Computed values

[r2SCAN meta-GGA] MgCu2-type ZrZn2, (110) facet, terminated by half a plane of Zn, with ZrZn beneath: surface energy σ = 1.74 J m-2
[r2SCAN meta-GGA] AgZn2GaSe4 (I-42m, #121), (101) facet, terminated by half a plane of Ag, with Se beneath: surface energy σ = 0.46 J m-2
[r2SCAN meta-GGA] Ti3Al (P63/mmc), (10-10) surface, ending in 2 Ti over TiAl: surface energy σ = 2.21 J m-2
[r2SCAN meta-GGA] V3C2 (R-3c, #167), (10-10) facet, terminated by half a plane of V3C2, with V3C2 beneath: surface energy σ = 3.53 J m-2
[r2SCAN meta-GGA] Ba3Ag4Au2 (C2/m, #12), (001) facet, Ag-terminated, with Ba beneath: surface energy σ = 0.54 J m-2
[r2SCAN+rVV10] C4H7InO5 (Cmcm, #63), (010) facet, terminated by 2 H (out of C2H2), with 2 C (out of C2H2), 4 H, H, 2 C, 4 O, O, 2 H (out of C2H2), 2 In, 2 C (out of C2H2) and 4 H beneath: surface energy σ = 0.15 J m-2
[r2SCAN+rVV10] Sb2Te2S (R-3m, #166), (0001) facet, Te-terminated, with Sb beneath: surface energy σ = 0.16 J m-2
[r2SCAN meta-GGA] BaMg2O3 (Immm, #71), (011) facet, terminated by half a plane of Ba, with O beneath: surface energy σ = 1.02 J m-2